Calculated properties

When an O atom (neighbours In at 2.05 Å (which has 5 O), In at 2.05 Å (4 O), In at 2.19 Å (6 O); 3.08 Å from the defect) at an O vacancy holding one H (charge 0; as H on metal; the missing O was bonded to 2 In and 1 Zn; nearest metals In at 1.9 Å, In at 2.3 Å, Zn at 2.4 Å, In at 3.2 Å and Zn at 3.3 Å) in amorphous InGaZnO4 with a low mass density of 5.53 g cm⁻³ is calculated with HSE06 on r2SCAN geometries (remark: a learned potential made the glass; this form is never the stable one in HSE06), the l = 0 component of the spin population in the atom's PAW augmentation sphere is 0.005 electrons and the p contribution to the atom's net spin in its projector augmented-wave (PAW) sphere is 0.082 electrons.
When the reaction ZrCl4 → ZrCl3* + Cl* at a full inhibitor layer of butanethiol (bound by BuSH → C4H9S* + ½ H2; 5.6 per nm²), less one molecule per cell, on TiN(100) (clean surface) (1.78 nm² periodic slab model) is calculated with optB88-vdW//r2SCAN+rVV10 (remark: not checked against measurements; other bonds change too; the inhibitors move aside, over an unknown barrier; the reference layer relaxed to a lower form), the reaction energy with the products still adsorbed, referenced to the separated reactants is -0.54 eV.
We ran PBE0-D3(BJ)//ωB97X-D3(BJ) on the addition reaction WO2Cl2 + HCl → WO(OH)Cl3 in the gas phase (remark: not checked against measurements; part of the path wasn't followed, so the barrier may be higher) and found that its activation enthalpy at 298 K relative to the separated reactants on the singlet surface is 26.3 kJ/mol.
We ran scalar-relativistic Hartree-Fock on an isolated pair of neutral Li and Be atoms (lowest electronic state found, head-on collision, by centre-of-mass energy) (remark: not checked against measurements) and found that its minimum approach distance at an energy of 1 eV is 1.853 Å, its minimum approach distance at an energy of 3 eV is 1.475 Å, its minimum approach distance at an energy of 10 eV is 0.938 Å, its minimum approach distance at an energy of 30 eV is 0.626 Å, its minimum approach distance at an energy of 100 eV is 0.3992 Å and its minimum approach distance at an energy of 300 eV is 0.2322 Å.
When loss of a C atom from CNH2* to the Rh(111) surface, leaving NH2* + C* is calculated with rev-vdW-DF2, the C-N bond length in the transition state (breaking bond) is 2.17 Å, the TS imaginary mode frequency with a frozen slab (absolute value) is 325 cm-1, the net Bader charge of the adsorbate at the transition state is -0.49 e and the ΔZPE‡ (forward) is -0.05 eV.
When the gas-phase ion-pair formation e⁻ + AsH2(vinyl) → AsH2⁻ + C2H3⁺ + e⁻ is calculated with CCSD(T)//ωB97X-D3(BJ) (remark: not checked against measurements), the minimum energy thermochemically required for the reaction at 0 K is 10.41 eV.
We ran PBEsol at r2SCAN's lattice on the B-Ti pair (B_Mg–Ti_Mg) in MgO (+2 charge state, slightly distorted from Cs to C1 symmetry) and found that its interatomic distance d_B–O from the defect B, averaged over 3 adjacent O atoms is 1.412 Å.
When Zn on B's site in zinc-blende BP (space group F-43m) is calculated with r2SCAN, the Bader charge of the Zn atom in charge state -1 is 0.46 e.